At the r2SCAN+D3(BJ) level, monoclinic C6FI2N3O6 (#5) shows a computed electronic band gap of 2.2 eV.
At the AM05+SOC level, Ti4IrCo (P4/mmm) shows a computed electronic band gap of 0.0 eV.
At the PBEsol level, trigonal KIrS2 (#164) shows a c33 of 111.5 GPa, a c44 of 31.02 GPa, a Hill-averaged Poisson ratio of 0.273, a polycrystalline longitudinal sound velocity of 4.646 km/s, a vt (polycrystal) of 2.598 km/s and a θD from the mean sound velocity of 317.6 K.
According to PBEsol, orthorhombic RuWO5 (#38) (+0.75% biaxial strain in the (100) plane) has a volume per atom of 13 A^3/atom.
At the vdW-DF-C09 level, Pt2VNiGe2 (P-4m2) shows a N(E) within ~0.2 eV of EF of 0.992 states/eV per atom, a spin polarization P close to the Fermi level of 19.06 % and a highest spin magnetic moment among all atomic sites of 1.088 μB.
At the HSE06 level, tetragonal LaRhIn4Si2 (#123) shows a N(E) within ~0.2 eV of EF of 0.234 states/eV per atom, a shear modulus (VRH average) of 30.12 GPa, a Young's modulus E in the Hill approximation of 80.70 GPa, a c11 of 110.0 GPa, a c12 of 72.88 GPa and a c13 of 65.07 GPa.
According to rMS-RPBEl, rhombohedral SnSiC3 (#160) has a N(E) within ~0.2 eV of EF of 0.129 states/eV per atom.
According to PET-OMAD-S (machine-learned potential), trigonal In2B4P3Sb3 (#156) has a softest optical mode frequency at q = 0 (negative if unstable) of 23.08 cm^-1.